The C–H complex (C_i–H_i) in 4H-carborundum (P6_3mc) (4H polytype, charge -1, C1 symmetry, local vibrational mode: the 5th highest of 7 found about its light atoms, mainly a stretch of Si-C) was studied in r2SCAN meta-GGA (remark: further local modes may be missing), where its squared amplitude of the mode's normalized mass-weighted eigenvector on one C atom 1.46 Å from the defect's C equals 0.38, its fraction of the mode's kinetic energy localized on the defect's C atom equals 0.20, its fraction of the mode's kinetic energy localized on the defect's H atom equals 0.16, its fractional contribution to the mode kinetic energy from a Si neighbour 1.73 Å away from the C of the defect equals 0.05, its fraction of the mode's kinetic energy on a nearby Si atom equals 0.03 and its vibration angle of the defect's C atom with respect to the c-axis equals 82 deg.
The Ga–H complex (Ga_Al–H_i) in aluminium nitride (charge +1, Cs symmetry, local vibrational mode: the only one, mainly a stretch of N-H) was studied in r2SCAN meta-GGA (remark: the structure may be metastable in r2SCAN), where its fraction of the mode's kinetic energy localized on the defect's H atom equals 0.94, its modal KE fraction (N neighbour, 1.01 Å from defect H) equals 0.06 and its vibration angle of the defect's H atom with respect to the c-axis equals 1 deg.
The Mg–vacancy complex (MgSi–VN) in β-trisilicon tetranitride (charge +1, Cs symmetry, local vibrational mode: the highest of 2, mostly of atoms other than the defect's Mg) was studied in r2SCAN meta-GGA, where its fraction of the mode's kinetic energy on an N atom 1.91 Å from the defect's Mg (larger fraction of 2 such atoms) equals 0.38 and its mode kinetic energy fraction on N at 1.91 Å from the defect Mg atom (lower value of 2 such neighbors) equals 0.34.
The Y–H complex (Y_Al–H_i) in alpha-aluminium oxide (R-3c) (charge -1, C3 symmetry, local vibrational mode: the 2nd highest of 2, a bend or wag of H across its bonds to Al and Y, 2-fold degenerate) was studied in r2SCAN meta-GGA, where its fraction of the mode's kinetic energy localized on the defect's H atom equals 0.90.
Within r2SCAN meta-GGA, the C–Li complex (C_O–Li_i) in α-quartz silicon(IV) oxide (P3_221) (charge 0, C1 symmetry, local vibrational mode: the 2nd highest of 2 found about its light atoms, in a phonon gap) (remark: further local modes may be missing; may lie within the host's longitudinal optical band) is found to have a fraction of the mode's kinetic energy localized on the defect's C atom of 0.68, a fractional contribution to the mode kinetic energy from a Si neighbour 1.82 Å away from the C of the defect of 0.08, a fractional contribution to the mode kinetic energy from a Si neighbour 1.86 Å away from the C of the defect of 0.08, a fractional contribution to the mode kinetic energy from a Si neighbour 1.83 Å away from the C of the defect of 0.07 and a vibration angle of the defect's C atom with respect to the c-axis of 51 deg.
Within r2SCAN meta-GGA, the F–H complex (F_i–H_i) in c-indium sesquioxide (charge 0, C1 symmetry, local vibrational mode: the highest of 6, mainly a stretch of O-H) is found to have a fraction of the mode's kinetic energy localized on the defect's H atom of 0.94, a modal KE fraction (O neighbour, 0.98 Å from defect H) of 0.06 and an angular deviation from ⟨111⟩ of the motion of the hydrogen atom in the defect of 9 deg.
Si on Hf's site in HfZrO4 (Pc) (polar orthorhombic phase, Hf and Zr in alternate (001) planes, charge 0, C1 symmetry, local vibrational mode: the 3rd highest of 3, mostly of atoms other than the defect's Si) was studied in r2SCAN meta-GGA (remark: the structure may be metastable in r2SCAN), where its modal KE fraction (O neighbour, 1.64 Å from defect Si) equals 0.40, its modal KE fraction (O neighbour, 1.62 Å from defect Si) equals 0.29, its modal KE fraction (O neighbour, 1.63 Å from defect Si) equals 0.17, its modal KE fraction (O neighbour, 1.71 Å from defect Si) equals 0.07 and its fraction of the mode's kinetic energy localized on the defect's Si atom equals 0.02.
The S–O complex (S_Si–O_i) in elemental silicon (charge 0, Cs symmetry, local vibrational mode: the highest of 2, an asymmetric Si-O-Si stretch) was studied in r2SCAN meta-GGA, where its fraction of the mode's kinetic energy localized on the defect's O atom equals 0.79, its fractional contribution to the mode kinetic energy from a Si neighbour 1.65 Å away from the O of the defect equals 0.15, its fractional contribution to the mode kinetic energy from a Si neighbour 1.70 Å away from the O of the defect equals 0.06 and its angular deviation from ⟨110⟩ of the motion of the oxygen atom in the defect equals 6 deg.
Within r2SCAN meta-GGA, P on the O site (PO) in indium gallium zinc oxide (P2/m) (Ga and Zn ordered in rows, charge +1, C1 but nearly Cs symmetry, local vibrational mode: the only one, mainly a stretch of O-P) (remark: the structure may be metastable in r2SCAN; may lie within the host's longitudinal optical band) is found to have a modal KE fraction (O neighbour, 1.70 Å from defect P) of 0.40, a fraction of the mode's kinetic energy localized on the defect's P atom of 0.17 and a fraction of the mode's kinetic energy on a nearby O atom of 0.12.
Within r2SCAN meta-GGA, the vacancy–H complex (v_Hf–H_i) in m-hafnium dioxide (charge -3, C1 symmetry, local vibrational mode: the 2nd highest of 2, a bend or wag of H across its bond to O) is found to have a fraction of the mode's kinetic energy localized on the defect's H atom of 0.91 and a modal KE fraction (O neighbour, 0.99 Å from defect H) of 0.06.
The Li–N complex (LiZn–NO) in zinc monoxide (charge -1, C3v symmetry, local vibrational mode: the 3rd highest of 4, degenerate, in a phonon gap) was studied in r2SCAN meta-GGA, where its fraction of the mode's kinetic energy localized on the defect's N atom equals 0.26, its fraction of the mode's kinetic energy on an O atom 1.93 Å from the defect's Li (larger fraction of 2 such atoms) equals 0.19, its fraction of the mode's kinetic energy localized on the defect's Li atom equals 0.08, its fraction of the mode's kinetic energy on a Zn atom 1.92 Å from the defect's N atom (largest fraction among 3 such atoms) equals 0.04, its 2nd largest fractional contribution to the mode kinetic energy among the 3 Zn neighbours 1.92 Å away from the N of the defect equals 0.04 and its mode kinetic energy fraction on O at 1.93 Å from the defect Li atom (lower value of 2 such neighbors) equals 0.04.
The Li–Li complex (Li_Ga–Li_i) in gallium mononitride (charge -1, Cs symmetry, local vibrational mode: the 6th highest of 9 found about its light atoms, in a phonon gap) was studied in r2SCAN meta-GGA (remark: further local modes may be missing), where its modal KE fraction (N neighbour, 1.85 Å from defect Li) equals 0.49, its fractional contribution to the mode's kinetic energy from the defect lithium atom whose nearest nitrogen neighbour is further away equals 0.14, its modal KE fraction (N neighbour, 1.90 Å from defect Li) equals 0.11, its fractional contribution to the mode's kinetic energy from the defect lithium atom whose nearest nitrogen neighbour is closer equals 0.05, its fraction of the mode's kinetic energy on a nearby Ga atom (larger contribution of 2 such atoms) equals 0.05 and its mode kinetic energy fraction on the smaller contributor of 2 nearby Ga atoms equals 0.04.
Within r2SCAN meta-GGA, the H–H complex (H_i–H_i) in hafnon (hafnium(IV) silicate) (charge 0, C2 symmetry, local vibrational mode: the 2nd highest of 2, mainly a rattling of the whole H2 molecule) is found to have a mode kinetic energy fraction on the second of the defect's two H atoms of 0.47, a fraction of the mode's kinetic energy on one of the two H atoms of the defect of 0.46 and a vibration angle from the c-axis for the other defect H atom of 85 deg.
The Sn–H complex (Sn_Ga–H_i) in monoclinic gallia (charge 0, at a 6-fold site of Ga, Cs symmetry, local vibrational mode: the 2nd highest of 3) was studied in r2SCAN meta-GGA, where its fraction of the mode's kinetic energy localized on the defect's H atom equals 0.97.